{"compound": "HfO2", "space_group": "Pca21", "system": "Si on Hf's site next to interstitial O, charge +2, at a 3-fold site of O, C1 symmetry, local vibrational mode: the highest of 4, an asymmetric O-O-Si stretch", "method": "r2SCAN", "remark": "its lab check passed, but had no case like this", "change in harmonic wavenumber when the defect's silicon-28 atom is replaced by silicon-30 [1/cm]": -2.3, "change in harmonic vibrational wavenumber when oxygen-18 replaces both oxygen-16 atoms of the defect [1/cm]": -29.3, "isotopic shift in harmonic frequency on substituting ¹⁸O for ¹⁶O at a site 1.46 Å from the defect's O [1/cm]": -15.8}
{"compound": "wurtzite GaN", "space_group": "P63mc", "system": "Li on Ga's site next to Mn on Ga's site, charge -2, Cs symmetry, local vibrational mode: the 8th highest of 8, in a phonon gap", "method": "r2SCAN", "remark": "its lab check passed, but had no case like this", "Δω_harm (⁷Li → ⁶Li at the defect) [1/cm]": 6.1, "harmonic wavenumber shift Δν for ¹⁵N-for-¹⁴N substitution at one nitrogen atom 2.13 Å from the defect's lithium [1/cm]": -4.3}
{"compound": "bixbyite Y2O3", "system": "nitrogen-silicon pair (N_{O}–Si_{Y}), charge +4, C1 symmetry, local vibrational mode: the 6th highest of 6, shared by the defect's N and Si", "method": "r2SCAN", "remark": "its lab check passed, but had no case like this", "change in harmonic wavenumber when the defect's silicon-28 atom is replaced by silicon-30 [1/cm]": -3.9, "isotopic shift in harmonic frequency on replacing the defect's ¹⁴N with ¹⁵N [1/cm]": -8.9, "change in harmonic vibrational frequency on ¹⁸O labelling of one ¹⁶O lying 1.48 Å from the N of the defect [1/cm]": -7.1}
{"compound": "molybdenite (MoS2)", "space_group": "P63/mmc", "system": "chlorine-nitrogen pair (Cl_{S}–N_{S}), 2H polytype, at the measured lattice, charge -1, Cs symmetry, local vibrational mode: the 2nd highest of 4", "method": "r2SCAN", "isotopic shift in harmonic frequency on replacing the defect's ¹⁴N with ¹⁵N [1/cm]": -18.0}
{"compound": "2H-WSe2", "system": "nitrogen-oxygen pair (N_{Se}–O_{Se}), 2H polytype, at the measured lattice, charge -1, C3v symmetry, local vibrational mode: the 3rd highest of 5, shared by the defect's N and O", "method": "r2SCAN", "isotopic shift in harmonic frequency on replacing the defect's ¹⁴N with ¹⁵N [1/cm]": -6.7, "isotopic shift in harmonic frequency when the defect's ¹⁶O is replaced by ¹⁸O [1/cm]": -17.8}
{"compound": "diamond-cubic Ge", "space_group": "Fd-3m", "system": "aluminum-nitrogen pair (Al_{Ge}–N_{Ge}), at the measured lattice, charge 0, C3v symmetry, local vibrational mode: the 3rd highest of 4, shared by the defect's N and Al, 2-fold degenerate", "method": "r2SCAN", "isotopic shift in harmonic frequency on replacing the defect's ¹⁴N with ¹⁵N [1/cm]": -1.6}
{"compound": "ZB InP", "system": "carbon-phosphorus pair (C_{P}–P_{In}), charge -1, C3v symmetry, local vibrational mode: the 2nd highest of 6, 2-fold degenerate", "method": "r2SCAN", "change in harmonic wavenumber when the defect's carbon-12 atom is replaced by carbon-13 [1/cm]": -13.7}
{"compound": "beta-Ga2O3", "space_group": "C2/m", "system": "Be on Ga's site next to interstitial Li, charge 0, at a 4-fold site of Ga, Cs symmetry, local vibrational mode: the 2nd highest of 2, shared by the defect's Li and Be", "method": "r2SCAN", "remark": "its lab check passed, but had no case like this", "Δω_harm (⁷Li → ⁶Li at the defect) [1/cm]": 25.1}